DFT results

r2SCAN+rVV10 gives SiO₂ (I4/mcm, #140) a density of 2.70 g/cm^3, a formation energy ΔE_cp relative to the most competing phases of 445 meV atom⁻¹ and a cohesive energy per atom of 6.12 eV atom⁻¹. Experiment gives SiO2 (hexagonal quartz-like) a density of 2.65 g/cm³. Experiment gives SiO2 (phase not stated) a cohesive energy of 445.8 kcal/mol (atomization energy per formula unit).

HSE06 gives Hg₃(BO₃)₂ (P-1, #2) a calculated direct band gap of 3.98 eV.

PBE gives tetragonal Pt₂MnGa an E_f of -0.49 eV atom⁻¹.

r2SCAN+rVV10 gives fresnoite-type K₂V₃O₈ an E_f of -2.61 eV atom⁻¹.

r2SCAN gives Li₄TiO₄ (I4₁/a, #88) an atomic volume of 9.2 Å³ per atom.

r2SCAN+rVV10 predicts that Ba₄HgCdP₄ (Cm, #8) has a density of 5.41 g/cm^3, a formation energy ΔE_cp relative to the most competing phases of 7 meV atom⁻¹ and a cohesive energy per atom of 3.57 eV atom⁻¹.

HSE06 gives Cs₆Ni₂O₇ (P-1, #2) a HSE06 band gap of 1.66 eV.

HSE06+D3 gives AgZrIO₆ (P312, #149) an atomic volume of 13.8 Å³ per atom.

HSEsol gives RaCd₂As₂ (P-3m1, #164) an atomic volume of 27.7 Å³ per atom.

r2SCAN+rVV10 predicts that Rb3LiBe4As4 (P-3m1) has a net magnetic moment μ of 0.00 Bohr magnetons per atom.

r2SCAN+rVV10 gives Sm₃Mg₂N₅S₂ (P4/nmm, #129) an atomic volume of 17.1 Å³ per atom.

r2SCAN+U predicts that BaGdFe₂O₅ (Pmma, #51) has a density of 6.78 g/cm^3.